DFT results

Compound	Symmetry	Case	Functional	Remark	Result
neutral loss of C$_2$H$_4$ on electron ionization of gaseous W(C$_2$H$_4$)(CO)$_4$ (products: W(CO)$_4$⁺ + C$_2$H$_4$ + 2 e⁻)	-	-	B2GP-PLYP-D3(BJ)//ωB97X-D3(BJ)	not checked against measurements	0 K thermochemical threshold energy 10.10 eV
adsorbate-free Ru(0001)	-	C atom (bonded to 3 F and C) of intact adsorbed CF3COOH, adsorbed at an areal density of 0.99/nm²	RPBE ΔSCF on r2SCAN+rVV10 geometries	not checked against measurements	C 1s core-level shift relative to C bonded to 3 F and one C in gas-phase CF$_3$COOH after adding the work function of the adsorbate-free surface -3.00 eV
reaction Al(dmap)I* → AlI* + dmap* on Al-terminated θ-CuAl2(001)	-	dmap: 1-dimethylamino-2-propoxide	r2SCAN+rVV10//rev-vdW-DF2	the same calculation in rev-vdW-DF2 missed its lab check; DFT didn't follow the whole path	forward barrier E$_a$,fwd, referenced to the adsorbed reactant 1.21 eV
gas-phase dissociation MgH(vinyl) → MgH + C2H3	-	-	CCSD(T)//ωB97X-D3(BJ)	not checked against measurements	ΔE$_{diss}$(0 K) 3.10 eV
Si3H8 adsorbed on Ni/Si-terminated NiSi(111) precovered with 1.9 (Cp) per nm²	-	1.54 nm² cell	optB88-vdW//rev-vdW-DF2	the same calculation in rev-vdW-DF2 missed its lab check on clean surfaces; an adsorbed state may be short-lived; the clean surface's cell may differ in width	shift in adsorption energy vs. the clean surface (positive if weaker) -0.12 eV
CH$_3$NH* → CH$_3$N* + H* on Al/Rh-terminated RhAl(110)	-	-	harmonic transition-state theory on r2SCAN+rVV10//rev-vdW-DF2	the same calculation in rev-vdW-DF2 missed its lab check on barriers	log10(k$_1$/s⁻¹), forward step, T = 200 °C 5.8; log10(k$_1$/s⁻¹), forward step, T = 300 °C 7.1; log10(k$_1$/s⁻¹), forward step, T = 400 °C 8.1; log10 k$_b$ (s⁻¹ per site, unit coverages) at 300 °C 3.2
gas-phase reaction ScF3 → ScF2 + F	-	-	PBE0-D3(BJ)	-	d$_{reactant}$(Sc-F), leaving ligand 1.838 Å; Wiberg-Mayer bond order to the leaving group (total) 0.78; inverse compliance constant of the breaking bond 362 N/m; QTAIM charge of the leaving ligand in the reactant -0.73 e; non-ZPE-corrected dissociation energy to fragments in their unrelaxed geometries 648 kJ/mol
methylated amorphous SiO2 (a model of SiOCH), with 2.8 Si-CH3 and 1.4 OH per nm²	-	full inhibitor layer of phenol (bound by phenol → C6H5O* + H*, opening a bond of the surface), 1.45 nm² cell, 3.4 molecules per nm²	HSE06-D3(BJ)//r2SCAN+rVV10	r2SCAN+rVV10 missed its lab check on layers' densities and losses; one patch of a glass that a learned potential made; the slab may have a lower form; this layer may not form	average reaction energy per molecule -0.84 eV
isolated system of one neutral cadmium atom and one neutral hafnium atom	-	lowest potential curve found, separated-atom asymptote set to zero	scalar-relativistic r2SCAN	not checked against measurements	interaction energy at a separation of 0.4 Å 7750.4 eV; interaction energy at a separation of 0.45 Å 5349.4 eV; interaction energy at a separation of 0.5 Å 3771.0 eV; interaction energy at a separation of 0.6 Å 2026.2 eV; interaction energy at a separation of 0.7 Å 1157.1 eV; interaction energy at a separation of 0.8 Å 675.9 eV
low-density a-InGaZnO$_4$ model with ρ = 5.53 g·cm⁻³	-	In atom (with a share of the trapped electrons; neighbours O at 2.15, 2.21 and 2.26 Å; nearest metal Zn at 3.05 Å; 1.56 Å from the defect) at an O vacancy (charge 0; the missing O was bonded to 2 In and 1 Zn; nearest metals In at 1.6 Å, In at 1.9 Å, Zn at 3.4 Å, Zn at 3.4 Å and Zn at 3.5 Å)	r2SCAN	such values missed their lab check, which had only other elements; a learned potential made the glass	C_Q(¹¹⁵In) -328 MHz; asymmetry η$_Q$ of the quadrupole coupling tensor 0.30
pristine C54 TiSi$_2$(001)	-	surface Ti atom (bonded to 6 Si, and to O and N of the adsorbate; 0.1 Å above the adsorbate-free surface's top heavy atom) beside intact adsorbed NO, adsorbed at an areal density of 0.64/nm²	PBEsol ΔSCF on r2SCAN+rVV10 geometries	its lab check passed, but had no case like this; the thin slab distorts; the surface is metastable, as it has a lower form; at best metastable, as a reacted form is lower	E$_B$(Ti 2p3/2) − E$_B$(substrate Ti 2p3/2) 0.78 eV
monoclinic HfO$_2$	#14	four-coordinate oxygen site	PBEsol	-	distance between O and its 4th closest Hf neighbour 2.22 Å; O–Hf stretching force constant for the 4th nearest Hf atom 1.7 eV/Å²; d(O–O) to the nearest O 2.52 Å; longitudinal force constant between O and its nearest O neighbour 4.6 eV/Å²; interatomic distance between O and its 2nd nearest O neighbour 2.55 Å; k$_{stretch}$(O–O) for the 2nd nearest O 4.1 eV/Å²